HSE06 hybrid DFT gives F on O's site next to Y on Zr's site in HfZrO4 (space group Pc) (polar orthorhombic phase, Hf and Zr in alternate (001) planes, charge +1, spin 1/2, on the O site with 1 Hf and 2 Zr at a mean 2.11 Å, about C1 symmetry, nucleus: Y with 1 F at 2.20 Å and 6 O at 2.20 to 2.37 Å, part of the defect, 2.37 Å from the atom with the most spin) (remark: a lower, rearranged state exists; the isotropic part lacks core polarization) an isotropic HFCC of ⁸⁹Y of 1.63 MHz and an axial component b of the ⁸⁹Y hyperfine tensor (where A∥ = a + 2b) of -0.55 MHz.

HSE06 on r2SCAN geometries predicts that an O atom (bonded to 2 Ga and 1 Zn; 3.50 Å from the defect) at interstitial H (charge +1; as a hydroxyl; nearest metals Ga at 2.4 Å, Zn at 2.6 Å, In at 3.0 Å, Ga at 3.1 Å and Zn at 3.3 Å) in amorphous In-Ga-Zn-O (In:Ga:Zn = 1:3:2) (remark: such values missed their lab check; a learned potential made the glass) has a ¹⁷O quadrupole coupling C_Q (eQV_zz/h) of 5.46 MHz.

rev-vdW-DF2//r2SCAN+rVV10 predicts that the removal of one surface atom as AlF3(g) on AlN(0001) with three F for every four top Al atoms, after adsorption of 6.0 HF per nm² (1.00 nm² cell) (remark: not checked against measurements; a rebuilt layer, which a real surface needn't reach; an upper bound; the polar slab has an unscreened field) has a minimum removal energy over the sites sampled, any ligands coming from the surface of 2.57 eV.

rev-vdW-DF2 gives the surface reaction N2O_ads → N2_ads + O_ads on Rh(111) with 3.0 × 10¹⁴ cm⁻² of preadsorbed PF3 (1.01 nm² cell) (remark: not checked against measurements) a reaction energy at infinite separation of the adsorbed species of -2.57 eV.